First-principles data

crystal & theory & remark & result \\
\hline
film of Cmcm BaPd(010) on Pm$\bar{3}$m LaAlO$_3$(110) & r2SCAN+rVV10 with HSE06 band edges & this method failed a lab check: a barrier's change between two metals on one substrate & n-type Schottky barrier 0.24 eV; p-type Schottky barrier 4.63 eV \\
P4/nmm WO$_3$(001) on a R$\bar{3}$m Bi$_2$Te$_3$(0001) substrate & r2SCAN+rVV10 & - & work per unit area to separate the interface into two free surfaces 0.21 J m⁻²; minimum distance across the interface d$_{min}$ 3.07 Å; interfacial dipole 1.02 eV \\
La0.5Bi0.5ScO3/KTaO3 on La0.5Bi0.5ScO3(001) & a dielectric-dependent hybrid+SOC & - & valence band step from KTaO$_3$ to La$_{0.5}$Bi$_{0.5}$ScO$_3$ 0.813 eV; calculated bandgap of La$_{0.5}$Bi$_{0.5}$ScO$_3$ 3.841 eV; calculated bandgap of KTaO$_3$ 3.669 eV \\
Pmc21 AlGaN2(010) [wurtzite (10-10)] on P43212 ZnP2(001) & r2SCAN+rVV10 & - & work per unit area to separate the interface into two free surfaces 1.72 J m⁻²; minimum distance across the interface d$_{min}$ 1.97 Å; interfacial dipole 0.16 eV \\